| Formula | Case | Functional | Remark | Result |
|---|---|---|---|---|
| the reaction cyclo[CCHCH(O)CHCHCH]* → cyclo[CCCH(O)CHCHCH]* + H* on Mo(321) | - | r2SCAN+rVV10//rev-vdW-DF2 | not checked against measurements | reaction energy for separately adsorbed reactants and products -0.99 eV |
| bare Ru(0001) slab | reaction Ru(EtCp)2 → C14H17Ru* + H* (by C-H scission; Ru(EtCp)2 = bis(ethylcyclopentadienyl)ruthenium) at a full inhibitor layer of acetylacetone (enol) (bound by Hacac → C5H7O2* + ½ H2; 2.5 per nm²), slab cell with a surface area of 1.57 nm² | optB88-vdW//r2SCAN+rVV10 | not checked against measurements; the inhibitors move aside, over an unknown barrier | reaction energy to the adsorbed products, relative to the separated reactants -0.53 eV |
| α-cristobalite SiO2(101) with single silanols (one OH per surface Si) at 4.9 per nm² | reaction O-Mo(NMe2)3* → O-Mo(NMe2)(NMeCH2)* + HNMe2 (hydrogen transfer between ligands; following O-H* + Mo(NMe2)4 → O-Mo(NMe2)3* + HNMe2; the grafted Mo is bonded to one O of the surface), lateral cell area of 1.63 nm² | RPBE//r2SCAN+rVV10 | not checked against measurements | reaction energy including product desorption 0.84 eV; ΔEr to the adsorbed product state, prior to desorption 1.10 eV; E_des (product) -0.26 eV |